Computed values

When an O atom (bonded to 1 In and 3 Zn; 2.84 Å from the defect) at an O vacancy holding one H (charge +1; as H on metal; the missing O was bonded to 1 Ga and 2 Zn; nearest metals Zn at 1.9 Å, Zn at 2.1 Å, Ga at 2.1 Å, Zn at 2.8 Å and In at 3.3 Å) in InGaZnO₄ in the amorphous phase is calculated with DFT-r2SCAN (remark: not checked against measurements; a learned potential made the glass; includes a lasting rearrangement of the glass; without the cell's charged background, about 0.2 eV higher per unit of positive charge; with the core hole its sign may differ), the initial-state O 1s core-level binding energy shift relative to the O average in the defect-free film is 0.76 eV and the initial-state ΔBE(O 1s) vs. the same atom without the defect is 0.43 eV.